compound & system & functional & remark & Fermi level, counted upwards from the conduction band minimum, at which the ion takes two electrons and parts into a neutral O vacancy and a distant ion (charge +1) [eV] \\
\hline
F on O's site in amorphous InGaZnO4 & at an O site originally bonded to Ga at 1.85 Å, Zn at 2.05 Å, In at 2.16 Å, In at 2.55 Å & HSE06 (relaxed in HSE06) & a learned potential made the glass; not checked against measurements; one site in one model & 0.57 \\